DFT results

Within HSE06@PBE, Ag2ClBr(11-20) surface (space group R-3m, no. 166) (d_slab = 5.9 Å) is found to have a calculated smallest direct gap of 2.218 eV.
Within HSE06@PBE, AlGaIn2N4(010) surface (space group Cm, no. 8) (d_slab = 5.0 Å) is found to have a calculated smallest direct gap of 1.594 eV.
AlInCdS4 (space group R3m, no. 160) was studied in DFT (LDA), where its calculated smallest direct gap equals 0.563 eV.
Al5PAs4(100) surface (space group I-4m2, no. 119) (d_slab = 6.0 Å) was studied in DFT-HSE06, where its calculated smallest direct gap equals 1.133 eV.